## Sr2TbCu2GaO7 in #46
r2SCAN+U results
maximum atomic-sphere spin moment excluding 4f moments: 0.59 Bohr magnetons
average spin splitting within 1 eV below the valence band maximum: 0.006 eV
average spin splitting in the lowest 1 eV of unoccupied states: 0.002 eV
total energy of the lowest non-AM ordering minus that of the lowest AM ordering: 0.0 meV per magnetic atom